Calculated properties

* As2 In5 Sb3(11-20) slab (space group R-3m), 4.1-Å-thick slab: HISS (remark: doubtful: it includes the strain energy of another functional's geometry) surface formation energy 0.23 J/m2
* C4 Mo2 Ti1 Zr1(010) slab (space group C2/m), 4.6-Å-thick slab: LDA (remark: doubtful: it includes the strain energy of another functional's geometry) surface formation energy 3.46 J/m2
* 4H-silver(10-11) slab (space group P63/mmc), 11.4-Å-thick slab: MS-PBEl (remark: doubtful: it includes the strain energy of another functional's geometry) surface formation energy 0.89 J/m2; vs expt.: Ag (Fm-3m): mean surface energy 1.14 J/m²
* CaY2Au2CuIn3 (space group Amm2), (110) surface, 3.6 Å film: r²SCAN surface formation energy 1.10 J/m2
* Hf1 Sc5 Zn6(010) slab (space group Cmmm), 14.0-Å-thick slab: WC (remark: doubtful: it includes the strain energy of another functional's geometry) surface formation energy 1.70 J/m2
* KBS2 (potassium metathioborate) (space group R-3c), (11-20) facet, 7.8-Å-thick slab: PET-OMat-S+D3(BJ) (machine-learned potential) surface formation energy 0.35 J/m2
* Ga2 In1 Pd8(001) slab (space group Immm), 6.1-Å-thick slab: r²SCAN surface formation energy 1.52 J/m2
* PuSi (plutonium monosilicide) (space group Pnma), (001) facet, 11.2-Å-thick slab: PET-OMat-S (machine-learned potential) surface formation energy 1.21 J/m2
* Cu3 Pd1(100) slab (space group I4/mmm), 3.7-Å-thick slab: BLYP (remark: doubtful: it includes the strain energy of another functional's geometry) surface formation energy 1.20 J/m2
* Ir5 Pd1(10-10) slab (space group P-3m1), 9.4-Å-thick slab: r²SCAN surface formation energy 2.77 J/m2
* Ta3Nb4 (space group I4/mmm), (110) surface, 4.6 Å film: SevenNet-l3i5 (machine-learned potential) surface formation energy 1.80 J/m2
* Nb3WCN3 (space group P3m1), (11-20) surface, 7.3 Å film: HSE (remark: doubtful: it includes the strain energy of another functional's geometry) surface formation energy 3.48 J/m2